| Compound | Symmetry | Case | Functional | Result |
|---|---|---|---|---|
| Ga7P4Sb3 | R3m | - | DFT-r2SCAN | frequency of the lowest Γ-point optical mode (negative values denote imaginary frequencies) 32.83 cm^-1; lattice thermal conductivity at 300 K, averaged over x, y and z 17.48 W m-1 K-1; lattice thermal conductivity perpendicular to the c axis at 300 K 20.41 W m-1 K-1; lattice thermal conductivity in the c direction at 300 K 11.63 W m-1 K-1; Tr(κL)/3 at 300 K with zero isotopic mass variance 17.86 W m-1 K-1 |
| tetragonal NiRu | P4/mmm | - | DFT-PBEsol | frequency of the lowest Γ-point optical mode (negative values denote imaginary frequencies) 185.0 cm^-1 |
| L12 TaRh3 | Pm-3m | -3.6% strain applied along the [110] axis | DFT (LDA) | frequency of the lowest Γ-point optical mode (negative values denote imaginary frequencies) 129.3 cm^-1 |
| orthorhombic Ir5Tl | Cmmm | fixed Pt5Tl cell | PET-OMat-S (machine-learned potential) | frequency of the lowest Γ-point optical mode (negative values denote imaginary frequencies) 30.74 cm^-1 |